Computed values

Task: estimate the PBEsol result for the band of the bend of OH bonded to Mo (the higher in wavenumber of 2 such; one mode per cell) at the reacting site after the step O-MoCl3(OH)* + H2O → O-MoCl2(OH)2* + HCl (earlier: MoCl5 binds at O-H and loses Cl as HCl, then H2O replaces the grafted group's Cl with OH, releasing HCl) on α-cristobalite SiO₂(101) with a single-silanol density of 4.9 nm⁻² (cell area 1.6 nm²) (remark: such values missed their lab check in r2SCAN+rVV10; the product may have lower forms).
Answer: vibrational frequency in the harmonic approximation 1194 cm-1

Q: What does rev-vdW-DF2 give for the band of the bend of NH bonded to C and Si (mixed with the antisymmetric deformation of CH3 bonded to C; the higher in wavenumber of 2 such; one mode per cell) at the reacting site before the step O-SiH2(NHtBu)* + H2O → O-SiH2(OH)* + tBuNH2 (earlier: SiH2(NHtBu)2 binds at O-H and loses NHtBu as tBuNH2) on OH-terminated amorphous InGaZnO₄ (6.9 OH nm⁻²) (cell area 1.2 nm²) (remark: such values missed their lab check in r2SCAN+rVV10; one small patch, and a learned potential made the glass)?
A: The vibrational frequency in the harmonic approximation is 1396 cm-1.

Q: What does r2SCAN+rVV10 give for the band of the Hf-O stretch of O bonded to three Hf and Mo (mixed with the Mo-O stretch of O bonded to three Hf and Mo; one mode per cell) at the reacting site after the step MoCl5 → MoCl4* + Cl* on bare monoclinic HfO₂ (-111) slab (cell area 1.3 nm²) (remark: such values missed their lab check in r2SCAN+rVV10; the product may have lower forms; less sure, as it couples to atoms that were held)?
A: The vibrational frequency in the harmonic approximation is 519 cm-1.

Task: estimate the RPBE at r2SCAN's lattice result for a pair made of phosphorus on the silicon site and fluorine on the oxygen site in hafnon (HfSiO₄) (charge -4, C1 symmetry, local vibrational mode: the highest of 3, mainly a stretch of O-P, in a phonon gap) (remark: its lab check passed, but had no case like this).
Answer: vibrational frequency in the harmonic approximation 764 cm-1

Q: What does r2SCAN+rVV10 give for the band of the C-H stretch of CH3 bonded to N (the lower in wavenumber of 2 such; 2 modes per cell) at the reacting site before the step NMe2* → MeN=CH2* + H* (earlier: NMe2 is adsorbed alone) on adsorbate-free Mo(110) (cell area 1.1 nm²) (remark: such values missed their lab check in r2SCAN+rVV10)?
A: The harmonic band position averaged over modes with intensities as weights is 2866 cm-1, the anharmonic frequency (Morse estimate) is 2713 cm-1 and the harmonic frequency with H replaced by D is 2073 cm-1.

Q: What does r2SCAN+rVV10 give for the band of the antisymmetric Si-C stretch of CH3 bonded to Si (mixed with the rock of CH3 bonded to Si; skeletal bend at Si bonded to two C and two N; the higher in wavenumber of 2 such; one mode per cell) at the reacting site after the step N-H* + SiMe3(NMe2) → N-SiMe2(NMe2)* + CH4 on β-Si₃N₄(0001) surface terminated with 6.0 NH₂ and 6.0 NH per nm² (cell area 1.5 nm²) (remark: such values missed their lab check in r2SCAN+rVV10; the product may have lower forms)?
A: The vibrational frequency in the harmonic approximation is 785 cm-1 and the harmonic frequency with H replaced by D is 695 cm-1.

Task: estimate the PBEsol result for the band of the bend of GeH bonded to three Si (2 modes per cell) at the reacting site after the step H2O(g) → OH* + H* (at the two atoms of one dimer (bare Si and bare Ge)) on clean Si(001)-2×1 (2.4 nm² cell) (remark: the product may have lower forms).
Answer: harmonic band position averaged over modes with intensities as weights 541 cm-1

Task: estimate the rev-vdW-DF2 result for the band of the antisymmetric C-H stretch of CH3 bonded to C (4 modes per cell) at the reacting site before the step ZnEt* → Zn* + Et* (earlier: ZnEt2 dissociates at its bond to Et) on adsorbate-free Ru(0001) (cell area 1.0 nm²) (remark: such values missed their lab check in r2SCAN+rVV10).
Answer: harmonic band position averaged over modes with intensities as weights 2962 cm-1

Q: What does HSE06 at r2SCAN's lattice give for a pair made of phosphorus on the nitrogen site and calcium on the gallium site in hexagonal GaN (charge 0, C3v symmetry, local vibrational mode: the 2nd highest of 2, mainly a stretch of Ca-P, in a phonon gap) (remark: its lab check passed, but had no case like this)?
A: The vibrational frequency in the harmonic approximation is 368 cm-1.

Task: estimate the PBEsol result for the band of the Al-O stretch of O bonded to two Al and Hf (mixed with the Hf-O stretch of O bonded to two Al and Hf; one mode per cell) at the reacting site before the step O-H* + O-Hf(OH)3* → (O)2Hf(OH)2* + H2O (earlier: HfCl4 binds at O-H and loses Cl as HCl, then H2O replaces the grafted group's Cl with OH, releasing HCl (three times)) on OH-terminated α-Al₂O₃(0001) with 15.3 bridging OH nm⁻² (cell area 1.4 nm²) (remark: such values missed their lab check in r2SCAN+rVV10).
Answer: vibrational frequency in the harmonic approximation 768 cm-1